A neutral Ga antisite on the As site (next to 4 Ga) in tetragonal Ga₂BAs₃ (space group I4̄m2) (54-site supercell, all Δμ = 0 relative to the elemental phases) was studied in LDA (remark: doubtful: it includes the strain energy of another functional's geometry), where its E_f equals 1.47 eV.
Within r²SCAN, Co incorporated on the Cu sublattice in 3R beta-CuCNS (12.5% Co-doped) is found to have a cell length a of 3.787 angstrom, a cell parameter along the c axis of 16.30 angstrom, an average nearest-neighbor distance at the doped site of 1.892 angstrom and a change in cell volume per atom of -0.429 %.
Within HISS, Ru incorporated on the Ta sublattice (6-fold site) in orthorhombic LiSrHTa₂O₇ (space group Ama2) (12.5% Ru-doped) (remark: doubtful: differences from other cells or methods may come from unequal k-meshes, smearings or other settings) is found to have a largest local magnetic moment (spin contribution) of 1.844 Bohr magnetons.
Y incorporated on the Sc sublattice (next to 3 Se and 3 Te) in triclinic Sc₃Te₂Se₂ (space group P1̄) (1-in-12 replacement) was studied in r2SCAN+D3(BJ) (remark: doubtful: it includes the strain energy of another functional's geometry), where its substitutional energy equals -0.38 eV.
Within r2SCAN+rVV10, Ti incorporated on the vanadium sublattice (13-fold site) in a sheet of V₃S₂ (vanadium sulfide) (16.7% Ti-doped) (remark: doubtful) is found to have a workfunction of 4.32 eV.
Within r²SCAN, the (10-10) surface of ScRu3Sn2 (space group P-3m1) (11.7 Å film) is found to have a mean nearest-neighbor separation of 2.670 angstrom, a separation of the film's two opposite outermost atomic planes of 10.46 angstrom and a smallest interatomic separation of 2.538 angstrom.
Within GGA-PBEsol, Ga incorporated on the B sublattice (site 1 of 3) in monoclinic Nb₂B₃ (niobium boride) (space group C2/c) (1-in-30 replacement) is found to have a substitutional energy of 3.35 eV.
Within HSE03, the (112̄0) surface of hexagonal RbAlPH (space group P6₃mc) (4.0 Å thick) is found to have a computed Eg of 2.86 eV.
The neutral As self-interstitial in triclinic In₆GaAs₆Sb (space group P1) (periodic cell with 28 atoms) was studied in HSE, where its computed largest eigenvalue gap in the neighborhood of the Fermi level equals 0.304 eV and its computed energy gap between occupied and unoccupied states equals 0.000 eV.
A neutral Mn vacancy in hexagonal Ti₂Mn₃Si (titanium manganese silicide) (space group P6₃/mmc) (36-site supercell, all Δμ = 0 relative to the elemental phases) was studied in SOGGA (remark: doubtful: it includes the strain energy of another functional's geometry), where its E_f equals 2.71 eV.
hexagonal intermetallic LaNi₃Cu₂ (space group P6/mmm) was studied in r2SCAN+SOC, where its near-Fermi-level density of states (DOS, window half-width ≈ 0.4 eV) equals 0.638 states/eV per atom.
Au incorporated on the Zn sublattice (site 3 of 3) in monoclinic intermetallic YZn₁₂ (space group C2/m) (1-in-24 replacement) was studied in r²SCAN, where its cell length a equals 10.16 angstrom, its lattice constant b equals 8.822 angstrom, its cell parameter along the c axis equals 5.117 angstrom, its average nearest-neighbor distance at the 10-coordinate dopant site equals 2.730 angstrom and its change in cell volume per atom equals 1.034 %.
Within rev-vdW-DF2, monoclinic HfNb₂Te₆ (hafnium niobium telluride) (space group C2/m) is found to have an atomic volume of 27.3 Å3/atom.
Within r2SCAN+SOC, the neutral Ba self-interstitial in hexagonal intermetallic Ba₄CaAl₅Sn (space group P6̄m2) (periodic cell with 33 atoms) is found to have a near-Fermi-level density of states (DOS, window half-width ≈ 0.4 eV) of 0.326 states/eV per atom.
Within GGA-PBEsol, tetragonal intermetallic ZrTa₅Nb₄ (space group P4/mmm) (remark: without LO-TO splitting) is found to have a highest optical phonon frequency at Γ of 199 cm⁻¹.
Within HSE, the (110) surface of orthorhombic Pb₃ZnSTe₃ (space group Amm2) (10.3 Å thick) is found to have a computed Eg of 1.62 eV.
triclinic ordered ZnSi₀.₅Ge₀.₅P₁.₅Sb₀.₅ (space group P1) was studied in HISS, where its hole effective mass (harmonic mean over directions) equals 0.243 m_0, its GH equals 53.62 GPa, its isotropic Young's modulus in the Voigt–Reuss–Hill (VRH) scheme equals 132.4 GPa, its ω_max(Γ) of the simulation cell equals 487.1 cm⁻¹, its VRH Poisson's ratio equals 0.235 and its polycrystalline longitudinal elastic wave velocity vl equals 5.940 km s⁻¹.
Zn incorporated on the Al sublattice (next to 4 As) in monoclinic ordered In₀.₆Al₀.₄As₀.₈Sb₀.₂ (space group C2) (1-in-6 replacement) was studied in r²SCAN, where its substitutional energy equals 1.04 eV.
Within HSEsol, the (110) surface of monoclinic intermetallic CrPd₃Au (space group C2/c) (8.6 Å thick) (remark: not the ground state; doubtful: it includes the strain energy of another functional's geometry) is found to have a surface formation energy of 1.55 J m⁻².
Within PBEsol+DMFT, trigonal Nb₆Mn₃O₁₁ (niobium manganese oxide) (space group P3̄m1) (remark: not the ground state) is found to have a largest lasting magnetic moment of any d shell in the paramagnetic regime of 4.814 Bohr magnetons and a max. d-shell μ_inst of 4.833 Bohr magnetons.
The (100) surface of monoclinic ordered Hf₀.₅Ti₀.₅S₂ (space group P2₁) (11.6 Å thick) was studied in HSE, where its mean nearest-neighbor separation equals 2.388 angstrom, its separation of the film's two opposite outermost atomic planes equals 10.90 angstrom and its smallest interatomic separation equals 2.216 angstrom.
The (101) surface of tetragonal intermetallic TaPd (space group P4/mmm) (11.5 Å thick) was studied in HSE (remark: doubtful: it includes the strain energy of another functional's geometry), where its surface formation energy equals 2.32 J m⁻².
Within LDA, a two-dimensional structure of monoclinic In₂SSe₂ (space group C2/m) (2-layer) is found to have an electron band mass of 0.14 m_0.
Cd incorporated on the Ga sublattice (site 2 of 5) in monoclinic ordered In₀.₃₇₅Ga₀.₆₂₅P (space group Cm) (1-in-15 replacement) was studied in r²SCAN, where its cell length a equals 6.898 angstrom, its lattice constant b equals 3.984 angstrom, its cell parameter along the c axis equals 26.25 angstrom, its average nearest-neighbor distance at the 4-coordinate dopant site equals 2.540 angstrom and its change in cell volume per atom equals 0.810 %.
Within r²SCAN, Cr substituting for Mg in Mg3N2 (space group Ia-3) (1 in 24) is found to have a total spin magnetic moment of the cell of 4 Bohr magnetons and a largest local magnetic moment (spin contribution) of 2.945 Bohr magnetons.
Within mTASK, the (110) surface of OsSbTe (space group P21/c) (8.9 Å film) is found to have a workfunction of 4.34 eV.
Ag incorporated on the Zr sublattice in orthorhombic perovskite SrZrO₃ (space group Pnma) (1-in-8 replacement) was studied in optB86b-vdW (remark: doubtful), where its total spin magnetic moment of the cell equals 0.031 Bohr magnetons and its largest local magnetic moment (spin contribution) equals 0.010 Bohr magnetons.
Within r²SCAN, a neutral Pd vacancy in Sc4CoPd2Zn (space group R-3m) (32-atom cell, from the pure elements) is found to have an E_f of 2.21 eV.
The (100) surface of monoclinic intermetallic Pt₇Ag₅ (space group P2/m) (5.9 Å thick) was studied in GGA-PBEsol, where its workfunction equals 5.31 eV.
monoclinic intermetallic Fe₃Ni₈ (space group C2/m) was studied in SevenNet-0 (machine-learned potential), where its lowest optical phonon frequency at Γ (imaginary shown as negative) equals 84.86 cm⁻¹.
Cs incorporated on the Ba sublattice in tetragonal BaCrS₂ (barium chromium sulfide) (space group P4/nmm) (1-in-8 replacement) was studied in mBEEF (remark: doubtful: the moment doesn't fit the electron count, so bands are partly filled on this k-mesh), where its total spin magnetic moment of the cell equals 0.551 Bohr magnetons and its largest local magnetic moment (spin contribution) equals 3.578 Bohr magnetons.
Within SCAN+rVV10, triclinic Al₅GaP₅As (space group P1) (remark: doubtful: it includes the strain energy of another functional's geometry) is found to have an enthalpy of formation of -0.66 eV/atom.